Simulation summary

1. Ti2Cd2Tl3CsO8 [P-4]: r2SCAN50+SOC median energy of optical excitations 10.21 eV